According to MS-PBEl, the (10-10) surface plane of Mg1 Pt1 Sn1 [P-62m] (t_film = 17.2 Å) (remark: doubtful) has a near-Fermi-level density of states (DOS, window half-width ≈ 0.2 eV) of 0.341 states/eV per atom. At the HSE06 level, the (10-10) surface plane of Fe1 Pt5 [P-62m] (t_film = 8.2 Å) shows a near-Fermi-level density of states (DOS, window half-width ≈ 0.2 eV) of 0.456 states/eV per atom, a near-EF spin polarization of -52.51 % and a largest atomic spin magnetic moment of 3.793 μ_B. According to mBEEF, the (100) surface plane of O5 Ru1 W1 [Pmma] (t_film = 9.6 Å) has a near-Fermi-level density of states (DOS, window half-width ≈ 0.2 eV) of 0.326 states/eV per atom. According to r2SCAN+D3(BJ)-ATM, the (100) surface plane of Ga3 N1 P1 Sb1 [Imm2] (t_film = 7.3 Å) has a near-Fermi-level density of states (DOS, window half-width ≈ 0.2 eV) of 0.125 states/eV per atom. At the mBEEF level, the (311) surface plane of Cu3Au-type PdCu3 (t_film = 6.6 Å) (remark: doubtful) shows a near-Fermi-level density of states (DOS, window half-width ≈ 0.2 eV) of 0.351 states/eV per atom. At the r2SCAN+rVV10 level, the (11-20) surface of Ru5Ni3 [P-6m2] (4.0 Å film) shows a near-Fermi-level density of states (DOS, window half-width ≈ 0.2 eV) of 1.663 states/eV per atom. At the r2SCAN+D3(BJ)+SOC level, Pt3Sn [P63/mmc] shows a near-Fermi-level density of states (DOS, window half-width ≈ 0.2 eV) of 0.446 states/eV per atom. At the optB88-vdW level, a (11-20) film of PdAgSn2 (about 10 Å thick, with Bi for the outermost Sn) shows a near-Fermi-level density of states (DOS, window half-width ≈ 0.2 eV) of 0.418 states/eV per atom.